ordered Sc₀.₂₅Ga₀.₂₅In₀.₂₅Al₀.₂₅N (space group Pm), (1,1) superlattice by DFT-HSE06 => spectral reflectance at 589 nm 16.61 %, refractive index at 589 nm 2.376, 589 nm extinction coefficient 0.000, refractive index at 193 nm 2.870, 193 nm extinction coefficient 1.510
ordered Mg₀.₂₅Cd₀.₂₅Zn₀.₂₅Hg₀.₂₅Se (space group Pm), (2,2) superlattice by GLLB-SC => calculated band gap Eg 1.40 eV
MoWFe6 (space group Amm2), 1 + 1 superlattice by PBEsol+DMFT => maximum dynamically screened moment of a d shell in the paramagnetic state 2.101 μ_B, largest instantaneous d-shell magnetic moment 2.514 μ_B
RuFeLa₂Ge₂ (space group P2₁/m), (2,2) superlattice by MACE-MPA-0 (machine-learned potential) => compression modulus 50 GPa